* RuNiCu8Al2 (space group P3m1), Pt substituting for Ni, 1 in 4: HSE mean density of states in a window of roughly ±0.4 eV centred on EF 0.334 states/eV per atom
* WRh₇ (space group Fm3̄m), neutral W_Rh center (next to 12 Rh), 32 atoms/cell: r²SCAN mean density of states in a window of roughly ±0.4 eV centred on EF 0.972 states/eV per atom
* Sn3SiGe4 (space group Cm), neutral Sn vacancy (site 1 of 6), 48-atom cell: HSE (remark: doubtful: a label or description may not fit the structure that was computed) mean density of states in a window of roughly ±0.4 eV centred on EF 0.111 states/eV per atom
* Mg6Ag2Ga (space group P-3m1), neutral Mg vacancy (next to 4 Ag and 10 Mg), 36-atom cell: r²SCAN mean density of states in a window of roughly ±0.4 eV centred on EF 0.297 states/eV per atom
* La₂Ir₃PtSn₄ (space group P4̄m2): HSE mean density of states in a window of roughly ±0.4 eV centred on EF 0.516 states/eV per atom
* HfNb₂Sb (space group Cmcm): r2SCAN+SOC mean density of states in a window of roughly ±0.4 eV centred on EF 0.656 states/eV per atom
* BaPtCu (space group P6̄m2), Au_Pt center, site fraction 1/8: GGA-PBEsol mean density of states in a window of roughly ±0.4 eV centred on EF 0.420 states/eV per atom
* HfTi₃Mo₄C₈ (space group P1̄), N_C center (site 2 of 3), site fraction 1/24: r²SCAN mean density of states in a window of roughly ±0.4 eV centred on EF 0.294 states/eV per atom
* MgAu₆Zn₅ (space group C2/m): optB88-vdW mean density of states in a window of roughly ±0.4 eV centred on EF 0.241 states/eV per atom
* TaCu₂ (space group P6/mmm), Nb_Ta center, site fraction 1/12: SG4 mean density of states in a window of roughly ±0.4 eV centred on EF 0.334 states/eV per atom
* L12 Pt₃Ag, Ca_Ag center, site fraction 1/8: HISS mean density of states in a window of roughly ±0.4 eV centred on EF 0.581 states/eV per atom
* CaSc2Pd2 (space group P4/mbm): HSE mean density of states in a window of roughly ±0.4 eV centred on EF 0.619 states/eV per atom
* Sr₃YAu₄Al₄ (space group Pm): v2-sregTM mean density of states in a window of roughly ±0.4 eV centred on EF 0.543 states/eV per atom
* Ta₃Cu (space group Pm3̄n), neutral Ta_Cu center, 32 atoms/cell: LDA mean density of states in a window of roughly ±0.4 eV centred on EF 0.996 states/eV per atom
* LaSc₂O₄ (space group I4₁/amd), In_Sc center, site fraction 1/8: HSE mean density of states in a window of roughly ±0.4 eV centred on EF 0.025 states/eV per atom
* Ni₄AuAl₃ (space group P4/mmm): HSE12s mean density of states in a window of roughly ±0.4 eV centred on EF 0.346 states/eV per atom
* MoCo₂Al (space group P4/mmm): GGA-PBEsol mean density of states in a window of roughly ±0.4 eV centred on EF 0.609 states/eV per atom
* CuGa₅ (space group I4/mcm), neutral Cuᵢ center, 24 atoms/cell: TM mean density of states in a window of roughly ±0.4 eV centred on EF 0.336 states/eV per atom
* Ba₂IrPtGe (space group P4/nmm), neutral V_Ir center, 30 atoms/cell: r2SCAN+SOC mean density of states in a window of roughly ±0.4 eV centred on EF 0.418 states/eV per atom
* Mg₂Sc₂Cu (space group I4/mmm): HSE (remark: doubtful: the average over energy may be far from the value at the Fermi level itself, and can even change the other way) mean density of states in a window of roughly ±0.4 eV centred on EF 0.512 states/eV per atom
* Ba₃Sr₃Ca₈ (space group P1̄), neutral V_Ca center (next to 4 Ba, 6 Ca and 2 Sr), 28 atoms/cell: r2SCAN+rVV10 mean density of states in a window of roughly ±0.4 eV centred on EF 1.273 states/eV per atom
* Sr₂MgGa₃Al₄ (space group C222): r²SCAN mean density of states in a window of roughly ±0.4 eV centred on EF 0.240 states/eV per atom
* TiVO4 (space group I41md): r²SCAN mean density of states in a window of roughly ±0.4 eV centred on EF 0.260 states/eV per atom, spin polarisation of the electronic states near the Fermi level 99.67 %, maximum local spin moment 0.881 μB
* delta′-Ti₂N, Y_Ti center, site fraction 1/20: GGA-PBEsol mean density of states in a window of roughly ±0.4 eV centred on EF 0.505 states/eV per atom